DFT results

crystal & symmetry & case & functional & remark & result \\
\hline
Sr2MgS3 & P-3m1 & neutral Sr vacancy, 24-atom cell & r²SCAN & doubtful: the moment doesn't fit the electron count, so bands are partly filled on this k-mesh & calculated widest gap in the density of states around E$_{F}$ 3.029 eV; calculated energy separation between the highest filled and lowest empty states 0.000 eV \\
Sr3PbTe4 & P4/mmm & neutral Sr-on-Pb antisite, 32-atom cell & GW (G0W0@PBEsol) & - & calculated widest gap in the density of states around E$_{F}$ 1.833 eV; calculated energy separation between the highest filled and lowest empty states 1.833 eV \\
Cu$_{2}$SnTeS$_{2}$ & Cc & - & SevenNet-0 (machine-learned potential) & - & bulk modulus K 52 GPa \\
Rb$_{2}$PdSe$_{2}$ & Immm & (100)-oriented surface, film thickness 3.8 Å & HSE & doubtful: the run may have ended in a false, metastable or unconverged electronic or spin state & E$_{vac}$ − E$_{F}$ 3.6 eV \\
Hf2PdCu2 & P4/mbm & (100) surface, 6.8 Å film & r2SCAN+D3(BJ)-ATM & - & DOS within ~0.2 eV of E$_{F}$ 0.822 states/eV per atom \\
Mo8Co3Ir5 & Fmm2 & - & r²SCAN & - & DOS within ~0.4 eV of E$_{F}$ 0.799 states/eV per atom; E$_{mix}$ (ref. MoIr and MoCo, both Pmma) 12.52 meV atom⁻¹ \\
NaP$_{2}$SbS$_{6}$ & P2$_{1}$ & arsenic-on-phosphorus substitution (site 1 of 2), 1 out of 8 & LDA & doubtful: it includes the strain energy of another functional's geometry & substitution energy E$_{sub}$ 1.2 eV \\
Ta$_{3}$W & P4/mmm & hafnium-on-tungsten substitution, 1 out of 8 & r2SCAN+SOC & - & DOS within ~0.4 eV of E$_{F}$ 1.098 states/eV per atom \\
HfZrCTe & P-3m1 & neutral Hf-on-Zr antisite, 32-atom cell & GGA-PBEsol & - & DOS within ~0.4 eV of E$_{F}$ 0.253 states/eV per atom \\
KSr$_{2}$RuO$_{5}$ & Immm & (010)-oriented surface, film thickness 9.1 Å & HSE & not the ground state; doubtful: the smearing may have much effect on the result & calculated bandgap 0.0 eV \\
wurtzite CdS & P63mc & Fe substituting for Cd, 1 in 18 & r²SCAN & - & unit-cell parameter a 4.144 angstrom; cell length c 6.739 angstrom; avg. dopant–NN distance (4 neighbors) 2.364 angstrom; relative variation of the volume per atom -1.371 % \\
Ta$_{3}$Ti$_{2}$VC$_{6}$ & P$\bar{1}$ & neutral hydrogen in an interstitial position, 24-atom simulation cell & r²SCAN & - & displacement d$_{max}$ of the most displaced host atom 0.203 angstrom \\
PtPd$_{12}$In$_{3}$ & P4/mmm & neutral indium monovacancy (site 2 of 2), 32-atom supercell, referenced to the pure elements & r2SCAN+D3(BJ)-ATM+SOC & doubtful: it includes the strain energy of another functional's geometry & E$_{form}$ 3.7 eV \\
Rb$_{3}$LuF$_{6}$ & C2/m & bromine-on-fluorine substitution (3-fold site), 1 out of 18 & HSE & - & unit-cell parameter a 11.70 angstrom; cell length b 6.615 angstrom; cell length c 6.753 angstrom; mean distance between the dopant and the closest atom 2.824 angstrom; relative variation of the volume per atom 4.878 % \\
ordered Sr$_{0.7}$Ca$_{0.3}$ & P$\bar{1}$ & (100)-oriented surface, film thickness 11.1 Å & GGA-PBEsol & - & γ$_{surf}$ 0.5 J/m2 \\
Hg$_{2}$Zn$_{2}$Se$_{3}$Te & R3m & antimony-on-tellurium substitution, 1 out of 4 & r2SCAN+D3(BJ) & doubtful: the moment doesn't fit the electron count, so bands are partly filled on this k-mesh & total magnetic moment per cell 0.630 μ_B; largest local spin magnetic moment μ$_{spin}$ 0.140 μ_B \\
Sn$_{2}$Pt$_{2}$SSe$_{7}$ & P1 & neutral sulfur-on-tin antisite, 36-atom simulation cell & vdW-DF2 & - & calculated widest gap in the density of states around E$_{F}$ 0.573 eV; calculated energy separation between the highest filled and lowest empty states 0.573 eV \\
La$_{2}$In & Pnma & (001)-oriented surface, film thickness 9.8 Å & HSE & - & DOS within ~0.2 eV of E$_{F}$ 0.846 states/eV per atom \\
RhPt$_{2}$ZnO$_{6}$ & Cmmm & copper-on-platinum substitution, 1 out of 6 & vdW-DF-cx & - & DOS within ~0.4 eV of E$_{F}$ 0.418 states/eV per atom; degree of spin polarisation around E$_{F}$ -3.27 % \\
IrCo$_{3}$Ni & R3m & (11$\bar{2}$0)-oriented surface, film thickness 3.8 Å & GGA-PBEsol & - & γ$_{surf}$ 2.8 J/m2 \\
MnNi$_{3}$Se$_{6}$ & R$\bar{3}$ & - & HSE & doubtful & magnetic moment 0.1 μ_B/atom \\
HfZr2NbN4 & P4/mmm & (110) surface, 4.5 Å film & r²SCAN & - & E$_{vac}$ − E$_{F}$ 2.8 eV \\
La$_{5}$YAs$_{6}$ & C2/m & (010)-oriented surface, film thickness 19.3 Å & PET-OMAD-S (machine-learned potential) & - & γ$_{surf}$ 0.9 J/m2 \\
AlGe$_{13}$C$_{2}$ & Cm & middle one of the dopant pairs & GFN1-xTB (tight binding) & doubtful: it includes the strain energy of another functional's geometry & pairwise interaction energy ΔE$_{int}$ (positive = repulsive) 0.083 eV \\
Sc$_{5}$AuAl$_{4}$ & P4/mmm & (101)-oriented surface, film thickness 9.9 Å & GGA-PBEsol & - & E$_{vac}$ − E$_{F}$ 3.6 eV \\
YLu$_{3}$Sc$_{4}$In$_{2}$N$_{10}$ & C2 & - & GGA-PBEsol & - & ΔE$_{f}$ -1.5 eV per atom \\
TaW4N5 & Cm & - & SOGGA & - & DOS within ~0.4 eV of E$_{F}$ 0.441 states/eV per atom \\
V$_{5}$S$_{4}$ & I4/m & carbon-on-sulfur substitution, 1 out of 12 & r2SCAN+SOC & - & DOS within ~0.4 eV of E$_{F}$ 0.598 states/eV per atom \\
ZnPo & F-43m & neutral Zn vacancy, 32-atom cell, Po-rich & GGA-PBEsol & - & E$_{form}$ 0.9 eV \\
MnPt3O8 & - & Sb substituting for Pt in a sheet, 1 in 9 & r2SCAN+rVV10 & - & ionization potential (IP) 6.2 eV \\
Sc$_{4}$Pd$_{2}$CuIn & R$\bar{3}$m & neutral indium-on-palladium antisite, 32-atom simulation cell & r²SCAN & doubtful: the result may have an error that comes from the set-up or the analysis & average outward relaxation of the first-neighbor shell around the defect 0.035 angstrom \\
Pd8PtTe6 & P1 & far pair & optB86b-vdW & doubtful: it includes the strain energy of another functional's geometry & pairwise interaction energy ΔE$_{int}$ (positive = repulsive) 0.088 eV \\